DFT results

When rhombohedral ScAl3N4 (space group No. 160) (-1.5% biaxial strain in the (11-20) plane) is calculated with DD-r²SCANH, the calculated band gap is 4.83 eV.
We ran HISS on rhombohedral Co2RuAl4 (space group No. 160) and found that its calculated band gap is 0.00 eV.
We ran DFT (PBEsol) on monoclinic FrAgCu2S2 (space group No. 12) (C2/m order with 67% unlike pairs) and found that its calculated band gap is 1.62 eV.
When Fe2Sb3 (space group R-3c) (+0.75% biaxial strain in the (0001) plane) is calculated with hybrid DFT (HSE06), the calculated band gap is 0.00 eV.
When triclinic Sr10N4SeS3 (space group No. 1) is calculated with TM, the calculated band gap is 0.69 eV.
When monoclinic C8H6S2 (space group No. 14) (-0.75% uniaxial strain along [001]) is calculated with SCC-DFTB+LJ (tight binding), the calculated band gap is 2.69 eV.
When rhombohedral Sb3Te4 (space group No. 166) is calculated with HSE06+D3(BJ), the calculated band gap is 0.00 eV.
When tetragonal LuSi2 (space group No. 141) is calculated with DFT (LDA), the calculated band gap is 0.00 eV.